DFT results

Within PBEsol, an Ir_Pd center (10-fold site) in monoclinic Pd₂Co₂Ti₃As₄ (Pm, #6) (1 out of 6) is found to have a substitution energy of 0.58 eV.
Hf substituting for Zr in ZrPdAs (P31m) (1 in 9) was studied in rev-vdW-DF2 (remark: doubtful: it includes the strain energy of another functional's geometry), where its substitution energy equals 0.39 eV.
A Pt_Co center (14-fold site) in triclinic Al₅Co₂RhRu₂ (P1, #1) (1 out of 6) was studied in r2SCAN, where its substitution energy equals -1.54 eV.
A Mn_Al center (next to 9 Al and 3 Mo) in monoclinic Al₅Mo (C2/c, #15) (1 out of 30) was studied in HSE06 (remark: doubtful: it includes the strain energy of another functional's geometry), where its substitution energy equals 0.02 eV.
Within r2SCAN, Cu substituting for Ag (6-fold site) in Ag2S (Cmcm) (1 in 16) is found to have a substitution energy of -0.05 eV.
Within N12, Hg substituting for Cu in stannite Cu2CdSnS4 (I-42m) (1 in 8) (remark: doubtful: it includes the strain energy of another functional's geometry) is found to have a substitution energy of 1.31 eV.
A Ge_Al center in trigonal AlNbZrC (P-3m1, #164) (1 out of 8) was studied in LDA (remark: doubtful: it includes the strain energy of another functional's geometry), where its substitution energy equals -0.60 eV.
Within WC, a Se_N center (next to 1 Al and 3 Ga) in trigonal AlGa₃N₂P₂ (P3m1, #156) (1 out of 8) (remark: doubtful: it includes the strain energy of another functional's geometry) is found to have a substitution energy of 0.61 eV.
Within PET-OMat-S+D3(BJ) (machine-learned potential), a Sb_Sn center (site 1 of 2) in trigonal Sn₂TiZr₂Se₁₀ (P3m1, #156) (1 out of 6) is found to have a substitution energy of 0.71 eV.
A Zr_Ti center in tetragonal Al₅RuTi (P4/mmm, #123) (1 out of 4) was studied in MACE-MPA-0 (machine-learned potential), where its substitution energy equals -0.39 eV.
Within r2SCAN, a F_O center (next to 4 Gd) in Ti₂Gd₂O₇ pyrochlore (1 out of 28) is found to have a substitution energy of 1.23 eV.
Within PET-OMat-S (machine-learned potential), a Ti_Sc center (site 2 of 5) in rhombohedral InSc₅YN₇ (R3m, #160) (1 out of 15) is found to have a substitution energy of 0.47 eV.